{"formula": "CuCrZrS4", "sg": "Cm", "xc": "DFT-r2SCAN", "mh* (13° from c*) [mₑ]": 1.0, "hole effective mass at 13° from the a axis [mₑ]": 1.5, "hole effective mass along [010] [mₑ]": 1.8}
{"formula": "Y3AgSnS7", "sg": "P63", "xc": "DFT-r2SCAN", "K/μ": 2.29, "longitudinal wave velocity [km/s]": 4.48, "transverse elastic wave velocity vt [km/s]": 2.36, "average sound velocity [km/s]": 2.64, "TD [K]": 282, "κph,min [W m-1 K-1]": 0.66}
{"formula": "KNaCeF6", "sg": "P-3", "xc": "DFT-r2SCAN", "mean K Bader volume [Å³]": 18.3, "mean Na Bader volume [Å³]": 8.7, "mean Ce Bader volume [Å³]": 13.9, "mean F Bader volume [Å³]": 14.3}
{"formula": "Li2SrNb2O7", "sg": "I4/mmm", "xc": "DFT-r2SCAN", "electron effective mass in the ab plane [mₑ]": 0.31}
{"formula": "CsLiNpS3", "sg": "Cmcm", "xc": "r2SCAN+rVV10", "E_hull [meV atom⁻¹]": 0.0, "crystal binding energy relative to isolated atoms [eV per atom]": 4.53, "calculated density [g/cm^3]": 4.92, "formation energy with SOC [eV per atom]": -1.771}
{"formula": "wurtzite-derived orthorhombic ZnSnN2", "sg": "Pna2_1", "xc": "DFT-r2SCAN", "calculated band-gap energy [eV]": 0.5}
{"formula": "CsNaTl2Br8", "sg": "I-4", "xc": "r2SCAN+rVV10", "splitting of the top two valence bands [eV]": 0.00}
{"formula": "LaZnZr2N4", "sg": "Cmcm", "xc": "DFT-r2SCAN", "real part of the dielectric constant at a wavelength of 633 nm": 4.6, "dielectric loss factor ε″ at 633 nm wavelength": 3.7}